MnP-type WP (Pnma), (110) surface, 5.6 Å film / hybrid DFT (HSE06) / density of states within about 0.2 eV of the Fermi level: 0.352 states/eV per atom
La2CoRh3Pt6 (No. 12) / DFT (r2SCAN) (remark: not the ground state) / density of states within about 0.4 eV of the Fermi level: 0.746 states/eV per atom / spin polarisation near the Fermi level: -6.53 % / shear modulus (Hill average): 65.03 GPa / Young's modulus (Hill average): 173.7 GPa / largest spin moment on one atom: 2.026 μB / energy of mixing from LaRh2Pt3 and LaCo2Pt3 in the Cmmm structure: 8.585 meV/atom
Nb6Mo5Cu (No. 71) / PET-OMat-S (machine-learned potential) (remark: without LO-TO splitting) / highest zone-center phonon frequency: 240 cm-1
aluminum niobate (No. 216), neutral Al antisite on the Nb site (AlNb), simulation box of 24 atoms / SCAN / net spin moment of the cell: 2 μB / largest spin moment on one atom: 0.277 μB
Co5Cu2(100) (No. 71), d_slab = 3.7 Å / PBEsol+DMFT / largest lasting moment of a d shell in the paramagnet: 1.587 μB / largest instantaneous moment of a d shell: 1.851 μB / mass enhancement of the quasiparticles: 4.898
Mg2Cd2ZnS5 (Imm2), Cl substituting for S (site 5 of 5), 1 in 15 / hybrid DFT (HSE06) / calculated widest gap near the Fermi level: 2.588 eV / calculated gap between filled and empty levels: 0.000 eV
RuNiCu2Al4 (Amm2), Zn substituting for Al (site 1 of 2), 1 in 16 / hybrid DFT (HSE06) / density of states within about 0.4 eV of the Fermi level: 0.216 states/eV per atom
IrSn2, (311) film, slab thickness of about 8 Å / BEEF-vdW / work function: 4.71 eV
SrFeO2Cl(110) (No. 12), d_slab = 10.8 Å / hybrid DFT (HSE06) (remark: not the ground state) / mean distance to the nearest neighbour: 2.177 Å / distance between the film's outermost nuclei: 10.38 Å / shortest distance between two atoms: 1.847 Å
In2Ga4P5As (No. 156) / DFT (PBEsol) / formation energy: -0.30 eV/atom
Co3NiAl3 (No. 160) / PET-OMat-S (machine-learned potential) (remark: without LO-TO splitting) / highest zone-center phonon frequency: 371 cm-1
Sr2CaWN4 (No. 31), neutral N monovacancy (VN) (site 1 of 3), pure-element reservoirs, 32-atom supercell / hybrid DFT (HSE06) / formation energy: 2.96 eV
Na2LaYTe3S (No. 6) / DFT (PBEsol) / formation energy: -1.43 eV/atom
WMo2Se4Te2, sheet / optB86b-vdW / calculated widest gap near the Fermi level: 1.304 eV / calculated gap between filled and empty levels: 1.304 eV
CaTaNb2O8 (No. 8) / MACE-MPA-0 (machine-learned potential) / formation energy: -2.89 eV/atom
La3PbC (R-3m) / DFT (r2SCAN) / density of states within about 0.4 eV of the Fermi level: 0.523 states/eV per atom
BaPtGa3 (No. 107) / DFT (r2SCAN) / lattice constant a: 4.512 Å / lattice constant c: 10.71 Å / density: 8.246 g/cm³ / mean distance to the nearest neighbour: 2.734 Å / shortest distance between two atoms: 2.570 Å
K2NaSbO4 (No. 82) / HISS+SOC / mean electron effective mass: 0.50 m_e
Ag2Ga2SSe3(100) (No. 5), d_slab = 5.4 Å / r2SCAN+D3(BJ) / surface energy: 0.87 J/m2
In2Ga6As6BiP (Pm) / PET-OMat-S (machine-learned potential) / volume: 26.0 Å³/atom
Ti3Pt2NiSi3 (Imm2) / SevenNet-l3i5+D3(BJ) (machine-learned potential) / bulk modulus: 181 GPa
Sc2BiO2(101) (No. 139), d_slab = 3.5 Å / DFT (LDA) / work function: 3.98 eV
Fe4PdNi5 (No. 47) / EAM (force field) (remark: without LO-TO splitting) / highest zone-center phonon frequency: 289 cm-1
B6C (No. 166), Ge replacing C (GeC), on 1 of 8 sublattice sites / DFT (r2SCAN) / lattice constant a: 5.569 Å / lattice constant c: 12.23 Å / mean distance from the doped site to its 3 nearest neighbours: 2.012 Å / change in volume per atom: 1.115 %